Computed values

Q: What does ωB97M-V//ωB97X-D3(BJ) give for the gas-phase dissociation TaF5(thf) → TaF4(thf) + F (thf: tetrahydrofuran) (remark: not checked against measurements)?
A: The bond dissociation energy at 0 K is 6.32 eV.

Task: estimate the ωB97X-D3(BJ) result for gaseous AlMe2(OH)⁺ (doublet, cation of: hydroxodimethylaluminium).
Answer: Hirshfeld charge of the aluminum atom 0.80 e, lowest sum of Hirshfeld atomic charges over one CH3 ligand 0.04 e, most positive Hirshfeld charge of an individual coordinated methyl group 0.30 e, total Hirshfeld charge on the hydroxido ligand -0.15 e, Hirshfeld ρs(Al) 0.12 and lowest integrated Hirshfeld spin density on a single CH3 ligand 0.17

Task: estimate the rev-vdW-DF2//r2SCAN+rVV10 result for the ligand transfer F* + HCl → Cl* + HF, which hands Cl to a top Al atom (originally bonded to 4 F and 2 O) on AlOF in amorphous form (1.39 nm² cell) (remark: not checked against measurements; one site of one small amorphous model; the starting site has a lower form).
Answer: adsorption energy before reaction (negative if bound) -0.50 eV, E_rxn, isolated reactants to isolated products 0.32 eV, reaction energy from the separated reactants to the adsorbed products, before desorption -0.07 eV and desorption energy of the gaseous reaction product 0.39 eV

Task: estimate the ωB97M-V/SMD//B3LYP-D4 with 12 explicit outer waters and a learned potential's vibrations result for the aqueous conversion of [In(CH5N)(H2O)5]³⁺ (octahedral, singlet, ligand bound by 1 amine N) to [In(CH5N)(H2O)6]³⁺ (pentagonal bipyramidal, singlet, ligand bound by 1 amine N) (balanced by liquid water; ligand, in any protonation state: methylamine) (remark: not checked against measurements; unsure by about 10 kJ/mol).
Answer: standard Gibbs free energy change at 25 °C 32.0 kJ/mol

Task: estimate the transition-state theory on rev-vdW-DF2//r2SCAN+rVV10 result for WCl5 adsorbed on a full inhibitor layer of acetic acid (bound by AcOH + OH* → C2H3O2* + H2O; 5.4 per nm²) on a-Al₂O₃ (7.2 OH/nm²) (1.11 nm² cell) (remark: not checked against measurements; one patch of a glass that a learned potential made; the reference layer relaxed to a lower form; the slab has a lower form; with estimated vibrations).
Answer: activation energy of non-dissociative desorption at 400 °C (Arrhenius) 0.93 eV, lg(k_des/s⁻¹), molecular desorption, T = 250 °C 9.1, lg(k_des/s⁻¹), molecular desorption, T = 400 °C 11.2 and lg(k_des/s⁻¹), molecular desorption, T = 550 °C 12.4

Task: estimate the r2SCAN ΔSCF on r2SCAN+rVV10 geometries result for a surface N atom (bonded to H and 2 Si, and to Hf of the adsorbate; donating an H bond to N; 2.1 Å below the adsorbate-free surface's top heavy atom) beside the adsorbed product of the step N-H* + Hf(NMe2)4 → N-Hf(NMe2)3* + HNMe2 on amorphous Si₃N₄ surface with 4.3 NH₂ and 4.3 NH groups per nm² (coverage 0.86 per nm²) (remark: its lab check passed, but had no case like this; one small patch, and a learned potential made the glass; the surface is metastable, as it has a lower form; the product may have lower forms).
Answer: N 1s binding energy (referenced to the vacuum level of the adsorbate-free surface, calibrated to one measured line) 402.16 eV, XPS chemical shift of N 1s from the substrate component 1.14 eV, initial-state N 1s chemical shift referenced to the substrate signal 1.18 eV and final-state (screening) contribution to the N 1s binding energy shift from the substrate line -0.04 eV

Q: What does r2SCAN+rVV10 give for a free-standing (001) film of 12 cation layers cut from polar orthorhombic (Pca21) HfO2 (polar axis c, with 1 × (F⁻ added on the positive face and O replaced by F on the negative face) per 26 Å² cell) (remark: not checked against measurements)?
A: The longitudinal surface stress along the 5.01 Å edge of the surface cell (negative if compressive) is 2.19 N/m, the τ⊥ (surface stress normal to the 5.01 Å cell edge, tension positive) is -0.34 N/m and the surface shear stress magnitude along the 5.01 Å cell vector is 2.58 N/m.

Task: estimate the r2SCAN result for an ordered alloy with In substituting for 1 of 8 Al atoms in aluminum nitride (AlN) in P6₃mc, no. 186 (wurtzite structure, neutral Al7InN8 cell of symmetry P3m1, in shear on (10-10) along [-12-10], other stresses relaxed).
Answer: deformation energy (1.4% strain in shear) 0.8 meV atom⁻¹, deformation energy (3.5% strain in shear) 5.0 meV atom⁻¹, deformation energy (7% strain in shear) 19.7 meV atom⁻¹, deformation energy (10.5% strain in shear) 43.4 meV atom⁻¹, deformation energy (14% strain in shear) 74.9 meV atom⁻¹ and deformation energy (17.5% strain in shear) 112.5 meV atom⁻¹

Task: estimate the HSE06 on r2SCAN geometries result for a Ga atom (bonded to 4 O at 1.81 to 1.90 Å) in amorphous In-Ga-Zn oxide (In:Ga:Zn = 1:3:6) (defect-free, quenched sample 4) (remark: such values missed their lab check; a learned potential made the glass).
Answer: ⁷¹Ga quadrupole coupling constant (C_Q) -15.1 MHz

Task: estimate the r2SCAN+rVV10 result for ZrCp(NMe2)3 adsorbed on chlorinated rutile TiO2(110), with 2.6 terminal Cl and 2.6 bridging Cl per nm² (coverage 0.87 per nm², intact) (remark: the gap nearly closes, so it's sensitive to the cell and method).
Answer: sum of the net atomic Bader charges over the adsorbate 0.45 e, E_vac(after adsorption) − E_vac(before adsorption) -1.90 eV and absolute Hirshfeld spin moment of the adsorbate 0.47 μ_B

Task: estimate the ωB97M-V without VV10//ωB97X-D3(BJ) result for gaseous CH2FCH2 (name: 2-fluoroethyl radical) (remark: not checked against measurements).
Answer: static electronic polarizability (αxx + αyy + αzz)/3 4.29 Å^3

Q: What does r2SCAN ΔSCF on r2SCAN+rVV10 geometries give for a surface Ga atom (bonded to 3 O, and to O of the adsorbate; 1.2 Å below the adsorbate-free surface's top heavy atom) beside intact adsorbed Si(OEt)4 on amorphous InGaZnO4 with 6.9 OH per nm² (coverage 0.86 per nm²) (remark: its lab check passed, but had no case like this; one small patch, and a learned potential made the glass; the surface is metastable, as it has a lower form; partly dissociated, with a bond stretched by over 18%; a bond of the surface opens)?
A: The XPS chemical shift of Ga 2p3/2 from the substrate component is 0.52 eV, the initial-state Ga 2p3/2 chemical shift referenced to the substrate signal is 0.13 eV and the final-state (screening) contribution to the Ga 2p3/2 binding energy shift from the substrate line is 0.39 eV.

Q: What does r2SCAN give for Fd-3m Ge_(1−x)In_x with x = 1.85% (8.1×10²⁰ substitutional In atoms per cm³) (periodic array of neutral dopants, at the undoped r2SCAN lattice)?
A: The average relative lattice constant change expected on relaxing the supercell is 0.305 % and the dopant lattice expansion coefficient β = (Δa/a)/N is 3.77 Å^3.

Q: What does ωB97M-V//ωB97X-D3(BJ) give for the gas-phase dissociative ionization e⁻ + InMe2F → InMe2⁺ + F + 2 e⁻ (remark: not checked against measurements)?
A: The thermodynamic threshold energy at 0 K is 11.04 eV.

Task: estimate the ωB97M-V//r2SCAN+rVV10 result for MeOH adsorbed on fluorinated wurtzite ZnO(10-10), with 11.9 F per nm² (coverage 0.75 per nm², intact) (remark: not checked against measurements; the surface is metastable, as it has a lower form).
Answer: adsorption energy E_ads (negative = exothermic) -0.95 eV

Task: estimate the r2SCAN+rVV10//rev-vdW-DF2 result for Ir(C2H4)2Cp adsorbed on Ir(111) (remark: the same calculation in rev-vdW-DF2 missed its lab check on binding energies).
Answer: adsorption free energy in the harmonic approximation at 200 °C and 10 Pa 0.03 eV, adsorption free energy in the harmonic approximation at 300 °C and 10 Pa 0.33 eV and adsorption free energy in the harmonic approximation at 400 °C and 10 Pa 0.62 eV